Calculated properties

- L10 CoFe [P4/mmm, tetragonal]: PBEsol calculated band gap 0.00 eV; vs experiment: CoFe (phase not stated): band gap = 0 eV (metallic, no gap)
- NaInSnO4 [I-4, tetragonal]: SCAN0 calculated band gap 4.42 eV
- NbPd2 [Immm], -1% biaxial strain in the (100) plane: HSE06 calculated band gap 0.00 eV
- Rb2NaInI4 [P2/m, monoclinic], +1.5% (100) biaxial strain, out-of-plane dimension fixed: PBE0 calculated band gap 4.19 eV
- Al2S3 [C2/m, monoclinic], -3% (001) biaxial strain, out-of-plane dimension fixed: GLLB-SC calculated band gap 4.21 eV; vs experiment: unstrained Al2S3 (wurtzite): band gap = 4.1 eV (298 K)
- V4N2AsSb [P-6m2], on the lattice of Ti4N2AsSb: PBEsol+DMFT calculated band gap 0.00 eV
- YSI [Pmmn, orthorhombic]: DD-r²SCANH calculated band gap 4.51 eV
- GeSi5C6 [P31m, trigonal], at the lattice parameters of SnSi5C6: GW (G0W0@r²SCAN) calculated band gap 3.29 eV
- stannite-type Cu2ZnSiSe4: r2SCAN calculated band gap 0.80 eV; vs experiment: Cu2ZnSiSe4 (wurtz-stannite, Pmn21): band gap = 2.2 eV (300 K, indirect)
- B2NP [I-42d, tetragonal]: LDA calculated band gap 2.25 eV
- NbIr [P4/mmm, tetragonal], biaxial ε∥ = +1.6%, (110) plane: HSE06 calculated band gap 0.00 eV; vs experiment: unstrained NbIr (phase not stated): band gap = 0 eV (a metal, no gap)
- Na3TeO3F3 [R3, rhombohedral]: HSE06 calculated band gap 4.55 eV